Calculated properties

CoNi2Zn [Pmmm, no. 47] by DFT-r2SCAN => imaginary part of the interband dielectric function at 3 eV 11, imaginary part of the interband dielectric function at 5 eV 7.2
Mg3CoPd2In3 [P-62m] by DFT-r2SCAN => E_f -0.34 eV atom⁻¹
CdGa4As4S [R3m, no. 160] by r2SCAN+SOC => hole-band spin splitting 0.00 meV, spin splitting of the conduction band 0.00 meV
AgRhO2 [P6_3/mmc, no. 194] by r2SCAN shifted to the HSE06 gap => calculated absorption onset energy minus bandgap 0.31 eV, direct-transition absorption onset at α = 10 × 10⁴ cm⁻¹ 2.66 eV, direct absorption coefficient at 589 nm 0.00 per μm, theoretical maximum power conversion efficiency of a 0.5 μm thick solar cell from direct absorption 11.4 %
La5CoIrAu2 [Cmc2_1, no. 36] by DFT-r2SCAN => nearest-neighbour La–Co distance 2.41 angstrom, nearest-neighbour La–Ir distance 2.77 angstrom, nearest-neighbour La–Au distance 3.10 angstrom
Pd3BiP [Pnma, no. 62] by DFT-r2SCAN => DOS at the Fermi level 0.45 per eV per atom
lithium rhenate(VII) [P-1, no. 2] by DFT-r2SCAN => hole mass along an axis tilted 20° from [011] 14 m₀, hole mass along an axis tilted 11° from [01−1] 22 m₀, effective mass of holes at 3° to the bc-plane normal 40 m₀
C3H7N2O4PS [P2_1/c, no. 14] by r2SCAN+rVV10 => electron effective mass along b 2.3 m₀, electron effective mass me* along the c direction 7.2 m₀